Calculated properties

ordered HfS₁.₅Se₀.₅ [Pm] by r2SCAN+rVV10 => ⟨dNN⟩ (Hf site, 6-fold coordination) 2.574 Å
Ge3HfO8 [C2/m] by DFT-r2SCAN => ⟨dNN⟩ (Hf site, 6-fold coordination) 2.048 Å